Relaxed structures from a DFT study of one Ar atom in amorphous Hf2Si2O5N2

They can include metastable forms, forms that only their symmetry keeps from distorting, and reference structures, such as a clean host or a free molecule. Many lattices were held, and may come from another functional. Learned potentials proposed many of the starting structures, and made any amorphous part.

A cell of the film with one added Ar (1 Ar, 20 Hf, 20 N, 50 O and 20 Si atoms), relaxed in r2SCAN+rVV10:
111
Lattice="10.6183 -0.4815 -0.1056 -0.5127 11.6139 -0.2839 -0.089 -0.2561 11.6091" pbc="T T T"
Si 7.15 9.595 -0.297
O 1.227 11.39 -0.095
Hf 5.934 0.971 0.034
Hf 1.271 7.542 0.048
N 10.356 2.769 0.331
O 7.407 2.277 0.456
N 6.127 10.706 0.495
O 3.752 11.335 0.629
Ar 8.29 6.496 0.836
O 8.422 9.385 0.818
Si 2.898 0.655 0.888
O 4.398 3.855 0.862
Si 0.846 4.42 0.892
Si 5.47 5.078 0.966
O 0.5 9.134 1.079
O 0.396 5.968 1.185
O 4.314 8.8 1.351
Si 4.78 10.322 1.455
O 4.944 6.313 1.84
Si 7.085 2.891 1.925
O 6.639 4.442 1.885
O 9.128 0.211 2.014
O 2.444 7.145 2.025
O 5.82 1.892 2.241
Si 8.396 10.3 2.203
Hf 9.922 1.966 2.255
Si 4.022 7.552 2.354
N 2.683 1.211 2.462
N 1.342 4.065 2.464
Si 0.361 9.219 2.69
O 9.89 9.966 2.859
O 8.319 2.835 2.977
O 4.668 10.894 2.995
Si 2.096 2.72 3.187
O -0.346 7.788 3.187
O 7.202 9.923 3.178
Hf 1.095 6.017 3.365
N 1.71 9.869 3.442
Hf 4.597 1.361 3.718
N 0.639 2.005 3.853
N 3.583 3.16 3.952
N 4.447 7.881 3.956
Hf 1.445 0.136 4.228
O 7.779 6.663 4.171
Si 9.355 6.814 4.472
O 1.739 7.444 4.726
Hf 6.097 10.84 4.657
N 10.165 5.331 4.793
Hf 5.895 6.711 4.844
Hf 2.86 9.095 4.942
O 5.999 1.068 5.004
O 2.058 4.988 5.023
O 3.078 0.693 5.308
Si 3.437 4.117 5.328
O 9.703 7.99 5.529
O -0.208 11.275 5.511
O 8.353 -0.126 5.614
N 4.69 5.214 5.779
N 4.608 10.051 5.964
Hf 9.755 3.661 6.158
Si 9.755 0.167 6.31
O 10.12 1.721 6.367
O 3.019 3.073 6.543
Hf 1.417 6.441 6.475
N 6.146 7.638 6.613
O 1.732 9.706 6.606
Si 3.181 1.472 6.8
Si 4.809 8.626 6.849
N 3.411 7.6 6.911
Hf -0.243 9.65 7.086
O 8.116 3.704 7.163
Si 4.264 6.057 7.225
O 4.615 1.176 7.439
O 9.26 10.97 7.465
N 0.217 5.094 7.653
O 2.793 5.412 7.687
O 6.75 10.317 7.741
O 2 0.987 7.774
O 0.761 7.8 7.883
O 8.825 7.863 8.108
Hf 5.31 -0.396 8.367
O 5.219 5.86 8.542
O 4.693 9.063 8.477
Hf 6.99 8.48 8.632
Hf 2.465 8.968 8.646
Si 7.994 3.527 8.815
Hf 9.905 6.259 8.905
O 3.004 10.902 9.047
O 6.395 3.504 9.137
Hf 1.74 4.441 9.128
O 0.547 10.129 9.083
Hf 8.423 -0.011 9.247
N 8.83 2.145 9.362
O 8.549 4.95 9.414
O 0.98 2.636 9.621
Si 5.282 4.583 9.589
Hf 1.786 0.569 9.698
N 3.755 3.864 9.718
N 6.42 0.441 9.822
N 8.066 9.824 10.02
O 0.856 5.91 10.128
N 10.34 0.127 10.377
Si 10.159 1.828 10.368
O 2.458 8.096 10.391
O -0.423 8.046 10.564
O 6.405 8.062 10.553
Hf 10.049 9.623 10.792
O 5.738 5.197 11.05
N 3.23 1.497 11.235
Si 3.371 3.188 11.215
O 2.02 4.135 11.46

A cell of the film (20 Hf, 20 N, 50 O and 20 Si atoms), relaxed in r2SCAN+rVV10:
110
Lattice="10.6183 -0.4815 -0.1056 -0.5127 11.6139 -0.2839 -0.089 -0.2561 11.6091" pbc="T T T"
Si 7.159 9.55 -0.241
O 2.123 4.402 -0.094
O 1.251 11.398 -0.07
Hf 5.97 0.958 0.082
Hf 1.265 7.53 0.089
N 10.371 2.756 0.354
O 7.474 2.226 0.503
N 6.137 10.68 0.536
O 3.773 11.35 0.66
Si 2.916 0.67 0.916
O 4.462 3.908 0.876
Si 0.84 4.42 0.928
O 8.387 9.272 0.898
Si 5.54 5.131 0.959
O 0.516 9.141 1.112
O 0.355 5.963 1.216
O 4.288 8.807 1.388
Si 4.781 10.32 1.49
O 6.781 4.505 1.789
Si 7.131 2.93 1.927
O 5.008 6.336 1.878
O 9.139 0.15 1.996
O 2.459 7.105 2.046
Si 8.388 10.255 2.238
Hf 9.912 1.919 2.253
O 5.827 1.987 2.265
Si 4.028 7.543 2.383
N 2.696 1.214 2.492
N 1.331 4.065 2.501
Si 0.36 9.212 2.723
O 9.885 9.946 2.901
O 8.343 2.835 3.001
O 4.678 10.917 3.021
Si 2.084 2.715 3.213
O -0.354 7.777 3.206
O 7.203 9.933 3.243
Hf 1.082 6.007 3.399
N 1.709 9.859 3.479
Hf 4.611 1.392 3.726
N 0.628 1.976 3.853
N 3.566 3.167 3.98
N 4.44 7.884 3.985
O 7.776 6.664 4.194
Hf 1.457 0.127 4.267
Si 9.351 6.814 4.501
Hf 6.094 10.868 4.698
N 10.159 5.334 4.834
O 1.737 7.438 4.752
Hf 5.895 6.723 4.871
O 5.999 1.098 5.025
Hf 2.863 9.087 4.978
O 2.042 4.979 5.065
O 3.086 0.7 5.337
Si 3.43 4.12 5.358
O -0.214 11.275 5.542
O 9.704 7.99 5.557
O 8.341 -0.099 5.679
N 4.683 5.223 5.794
N 4.613 10.058 6.001
Hf 9.757 3.661 6.196
Si 9.76 0.173 6.351
O 10.143 1.724 6.396
Hf 1.408 6.443 6.506
O 3.037 3.074 6.58
N 6.152 7.646 6.641
O 1.73 9.705 6.641
Si 3.197 1.472 6.831
N 3.413 7.607 6.935
Si 4.815 8.632 6.883
Hf -0.244 9.647 7.118
O 8.117 3.697 7.201
Si 4.261 6.062 7.242
O 4.628 1.171 7.474
O 9.268 10.968 7.504
N 0.219 5.093 7.69
O 2.795 5.419 7.714
O 2.016 0.987 7.808
O 6.759 10.306 7.798
O 0.76 7.798 7.921
O 8.828 7.859 8.145
Hf 5.316 -0.399 8.412
O 5.233 5.867 8.546
O 4.693 9.059 8.513
Hf 6.995 8.468 8.673
Hf 2.465 8.965 8.681
Si 7.999 3.517 8.853
Hf 9.906 6.253 8.947
O 0.552 10.121 9.123
O 3.009 10.9 9.086
O 6.4 3.507 9.181
Hf 1.753 4.446 9.162
Hf 8.433 -0.026 9.298
N 8.836 2.132 9.392
O 8.559 4.937 9.457
Si 5.297 4.607 9.61
Hf 1.803 0.575 9.734
O 0.993 2.64 9.652
N 3.766 3.898 9.76
N 6.429 0.439 9.864
N 8.079 9.813 10.09
O 0.862 5.905 10.163
N 10.358 0.122 10.403
Si 10.172 1.822 10.391
O 2.445 8.094 10.426
O -0.439 8.028 10.618
O 6.41 8.035 10.586
Hf 10.07 9.617 10.825
O 5.773 5.267 11.043
N 3.248 1.524 11.276
Si 3.399 3.218 11.261
